Formula	Space group	System	Method	Remark	Result	expt.
(10-10)-oriented hexagonal diamond silicon surface	-	H-terminated 10.0 Å slab	DFT (LDA)	-	electron affinity 3.7 eV	-
B4N3P	R-3m	sheet, 1 layer	r²SCAN+D3(BJ)	-	formation energy -0.8 eV/atom	-
In3Al3N4P2	P3m1	-	MACE-MPA-0 (machine-learned potential)	-	bulk modulus 109 GPa	-
FeCu5PtNi	Amm2	-	DFT-PBEsol	-	volume 12 Å³/atom	-
rhombohedral InZnScO4	R3m	Al_Zn center, substituted fraction x = 1/4	SevenNet-l3i5 (machine-learned potential)	-	substitution energy -2.8 eV	-
trigonal Sn6CuAu5	P-3m1	-	vdW-DF-C09	doubtful: it includes the strain energy of another functional's geometry	formation energy -0.1 eV/atom	-
(100)-oriented orthorhombic Pb3Se2Te surface	Immm	8.9 Å thin film	LDA (VWN)	doubtful: it includes the strain energy of another functional's geometry	surface energy 0.4 J/m2	-
moissanite-6H (silicon carbide)	-	P_Si center (site 1 of 3), with 5.56% phosphorus	DFT-PBE	-	lattice constant a 3.090 Å; lattice constant c 15.14 Å; mean distance from the doped site to its 4 nearest neighbours 1.830 Å; change in volume per atom -0.579 %	-
scotlandite (lead sulfite)	-	(010)-oriented surface, 8.0 Å thin film	DFT-PBEsol	-	mean distance to the nearest neighbour 1.734 Å; distance between the film's outermost nuclei 7.587 Å; shortest distance between two atoms 1.516 Å	-
(11-20)-oriented trigonal Al2AsSb surface	P3m1	6.3 Å thin film	DFT-PBE	-	electron affinity 4.6 eV	-
(10-10)-oriented trigonal Sn2CuAu surface	P-3m1	7.5 Å thin film	rev-vdW-DF2	-	calculated band gap 0.0 eV	-
Cd8S7Se	Cmmm	-	DFT-r2SCAN	-	lattice constant a 7.767 Å; lattice constant b 21.95 Å; lattice constant c 3.882 Å	-
(010)-oriented monoclinic Ga5AlAs6 surface	Cm	12.2 Å thin film	DFT-PBE	-	surface energy 0.6 J/m2	-
(11-20)-oriented trigonal PtSeTe surface	P3m1	3.9 Å thin film	DFT-PBEsol	-	mean distance to the nearest neighbour 2.448 Å; distance between the film's outermost nuclei 1.837 Å; shortest distance between two atoms 2.405 Å	-
rhombohedral Sb2SSeTe	R3m	2D form, 1-layer	PET-MAD-S 1.6+D3(BJ) (machine-learned potential)	-	cleavage energy 0.4 J/m2	-
WNbGe2Si2	-	(100) slab, thickness t ≈ 12 Å (ordered-cell indices), Pt substitution at the outermost Ge sites	DFT-PBEsol	-	work function 4.9 eV	-
trigonal Zn4S3Se	P3m1	P_S center (site 1 of 3), substituted fraction x = 1/12	PET-OMat-S (machine-learned potential)	-	substitution energy 1.8 eV	-
C40 tungsten disilicide	-	-	DFT-r2SCAN	-	lattice constant a 4.582 Å; lattice constant c 6.611 Å; density 9.948 g/cm³; mean distance to the nearest neighbour 2.564 Å; shortest distance between two atoms 2.557 Å	a = 4.614, c = 6.414 Å (hexagonal), density = 10.12 g/cm³ (CrSi2 type (C40), X-ray density)
monoclinic BaN2 (barium pernitride)	C2/c	-	DFT-r2SCAN	-	density of states within about 0.4 eV of the Fermi level 0.509 states/eV per atom	-
Li5Mg	P-62m	-	DFT-PBEsol	-	density of states within about 0.2 eV of the Fermi level 0.468 states/eV per atom	-
rhombohedral CdPbSe2	R-3m	neutral Va_Cd center, 28-atom host supercell	DFT-PBEsol	-	mean outward shift of the defect site's first shell of neighbours 0.126 Å; largest shift of a host atom 0.138 Å	-
(11-20)-oriented rhombohedral K2ClI surface	R-3m	9.1 Å thin film	DFT (LDA)	-	surface energy 0.3 J/m2	-
SnBiSbTe4	R3m	sheet, 2 layers	rVV10	doubtful	electron affinity 4.6 eV	-
trigonal AlInPSb	P3m1	-	PET-OMAD-S (machine-learned potential)	-	formation energy -0.1 eV/atom	-
K2LiAs	Cmcm	-	DFT (LDA)	-	hole mass (harmonic mean over directions) 2.213 m_e	-
(010)-oriented orthorhombic Bi3Al2Ga surface	Imm2	20.2 Å thin film	rev-vdW-DF2	-	electron affinity 4.4 eV	-
B2Al2P3As	Amm2	-	DFT-PBEsol	-	volume 16 Å³/atom	-
(100)-oriented orthorhombic CoFe2 surface	Fmmm	7.0 Å thin film	DFT-PBEsol	-	surface energy 2.9 J/m2	-
CdI2-type hafnium diselenide	-	-	PBE+D3(BJ)	-	lattice constant a 3.715 Å; lattice constant c 6.079 Å; density 7.688 g/cm³; mean distance to the nearest neighbour 2.666 Å; mean spacing of the layers 6.079 Å	a = 3.748 Å (CdI2 type), density = 7.46 g/cm³
(11-20)-oriented hexagonal VTl2CS surface	P-6m2	6.9 Å thin film	DFT-PBE	doubtful: it includes the strain energy of another functional's geometry	surface energy 0.2 J/m2	-
cubic InTe (indium monotelluride)	Fm-3m	(001)-oriented surface, 15.7 Å thin film	DFT-PBE	-	work function 4.5 eV	-
MnFe	P4/mmm	-	MACE-MPA-0 (machine-learned potential)	-	volume 11 Å³/atom	-